Simulation summary

Task: estimate the r2SCAN+rVV10 result for C6H12Cl2GeSe2 (Cmc21).
Answer: hole effective mass along [100] 0.19 m_0 and hole effective mass along the c axis 16 m_0

Task: estimate the r2SCAN+rVV10 result for rhombohedral FrK2Ag3Sb2 (R-3m).
Answer: energy separation ΔE to the next valence band 0.00 eV

Q: What does r²SCAN give for tetragonal BaSrBr2F2 (P4mm)?
A: The principal EFG component V_zz at the Ba site is 1.38 ×10²¹ V/m², the Ba-site field-gradient asymmetry parameter is 0.00, the Ba quadrupolar coupling constant C_Q (absolute value) is 7.87 MHz, the frequency of the uppermost Ba NQR line is 3.93 MHz, the principal EFG component V_zz at the Sr site is 3.51 ×10²¹ V/m² and the Sr-site field-gradient asymmetry parameter is 0.00.

Q: What does r²SCAN give for orthorhombic NiCu6Au5 (Cmmm)?
A: The ε′(633 nm) is -12 and the imaginary part of the relative permittivity at 633 nm is 12.

Q: What does r²SCAN give for Ac2PH2Br (P-3m1)?
A: The electron effective mass m* is 0.41 m_0.

Q: What does r²SCAN give for MnPd6Au2 (P-1)?
A: The unscreened plasma frequency is 4.11 eV, the root-mean-square Fermi velocity is 3.94 ×10⁵ m/s, the bulk resistivity × electron mean free path is 14.0 ×10⁻¹⁶ Ω m², the minimum unscreened plasma frequency is 3.53 eV, the maximum plasma energy ħω_p is 4.51 eV and the resistivity × MFP along the best axis is 12.5 ×10⁻¹⁶ Ω m².

Q: What does r²SCAN give for orthorhombic Pd8Zn2In (Immm)?
A: The d_NN(Pd–Zn) is 2.57 angstrom, the shortest Pd–Pd bond length is 2.67 angstrom and the d_NN(Pd–In) is 2.73 angstrom.

Task: estimate the r²SCAN result for orthorhombic La2Cu3Ga (Pmm2).
Answer: spectral width of the hyperbolic regime 0.00 eV and interband ε_2 averaged over 800–2500 nm 49

Task: estimate the HSE06 result for orthorhombic Sr5In2P6 (Pbam).
Answer: computed E_g 0.99 eV

Q: What does r²SCAN give for orthorhombic Ba2CaIr4Ge4 (Cmcm)?
A: The DOS(E_F) is 0.46 per eV per atom.

Task: estimate the r²SCAN result for monoclinic FePd4Au5 (C2/m).
Answer: magnetic moment 0.40 μB per atom

Q: What does r²SCAN give for orthorhombic ScRuRhAl (Pmmm)?
A: The occupation n_3p per Al atom is 2.1 and the occupied Al 3p band center relative to the Fermi level is -3.06 eV.

Q: What does r²SCAN give for orthorhombic Sr4Al3Si (Pmm2)?
A: The magnetic moment is 0.06 μB per atom.

Q: What does r²SCAN give for hexagonal Y2Cu3Al (P6_3/mmc)?
A: The R(450 nm) is 60 %, the R(550 nm) is 57 %, the R(633 nm) is 60 % and the R(650 nm) is 60 %.

Q: What does r²SCAN give for cubic W3Mo5 (Im-3m)?
A: The average Bader volume per W atom is 16.7 Å3 and the average Bader volume per Mo atom is 15.2 Å3.

Q: What does r²SCAN give for Lu2FeAl4Ge2 (I4/mmm)?
A: The mean atomic volume is 17.8 A^3/atom.

Task: estimate the r²SCAN result for alpha-Ca3Al2N4.
Answer: average Bader volume per Ca atom 12.8 Å3, average Bader volume per Al atom 3.9 Å3 and average Bader volume per N atom 18.9 Å3

Q: What does r²SCAN give for tetragonal NbVW4 (P4/mmm)?
A: The d_NN(V–W) is 2.70 angstrom, the shortest W–W bond length is 2.72 angstrom and the d_NN(Nb–W) is 2.78 angstrom.

Task: estimate the r2SCAN+rVV10 result for tetragonal BaAcO2Br (I4mm).
Answer: electron effective mass in the ab plane 0.36 m_0 and electron mass parallel to the c-axis 1.4 m_0

Task: estimate the r²SCAN result for Ca2BiO4 (Pbam).
Answer: interband ε_2 at 3 eV 3.3 and interband ε_2 at 5 eV 3.0

Task: estimate the r²SCAN result for V12Ga3P (Pmmm).
Answer: enthalpy of formation -0.35 eV/atom

Task: estimate the r2SCAN+rVV10 result for C18H12N2O2 (P-1).
Answer: N quadrupolar coupling constant C_Q (absolute value) 2.86 MHz and frequency of the uppermost N NQR line 2.51 MHz

Q: What does r2SCAN shifted to the HSE06 gap give for CmAsO4 (I41/a)?
A: The refractive index n (λ → ∞) is 1.94, the ε_∞ is 3.75, the refractive index at a wavelength of 589 nm is 1.96, the optical anisotropy Δn in the long-wavelength limit is 0.019, the birefringence at 589 nm is 0.020 and the constringence is 50.

Task: estimate the r2SCAN+rVV10 result for monoclinic PdC4N2H6Br2 (P2_1/c).
Answer: elastic tensor component C46 -0.6 GPa

Q: What does r2SCAN+rVV10 give for triclinic C30H40FeN2S6 (P-1)?
A: The hole eff. mass (11° from [1−10]) is 10 m_0 and the hole eff. mass (18° from [11−1]) is 37 m_0.

Q: What does r²SCAN give for orthorhombic Er2(SO4)3 (Pbcn)?
A: The avg. Bader charge (Er) is 2.37 e, the avg. Bader charge (S) is 4.17 e and the avg. Bader charge (O) is -1.44 e.

Q: What does r²SCAN give for recoil-free γ-ray resonance absorption by iridium-193 in tetragonal SrCaIr2N2 (P-4m2)?
A: The isomeric shift of iridium referred to Ir metal is 1.78 mm/s.

Q: What does r²SCAN give for monoclinic Rh4Si3Sb (Pm)?
A: The occupation n_4d per Rh atom is 8.4, the occupied Rh 4d band center relative to the Fermi level is -3.00 eV, the occupation n_3p per Si atom is 2.6, the occupied Si 3p band center relative to the Fermi level is -3.89 eV, the occupation n_5s per Sb atom is 1.5 and the occupied Sb 5s band center relative to the Fermi level is -10.30 eV.

Q: What does r²SCAN give for hexagonal Mg6ZnIn2 (P-62m)?
A: The d_NN(Mg–Zn) is 2.75 angstrom and the d_NN(Mg–In) is 3.00 angstrom.

Q: What does r²SCAN give for tetragonal Pt2FeAl (P4/mmm)?
A: The bulk elastic modulus is 210 GPa.

Q: What does r²SCAN give for rhombohedral Sc2Co3Al (R-3m)?
A: The DOS(E_F) is 0.59 per eV per atom.

Q: What does HSE06 give for orthorhombic KBeTiS3 (Cmcm)?
A: The maximum absolute local magnetic moment on Ti (atomic-sphere integration) is 0.81 μ_B.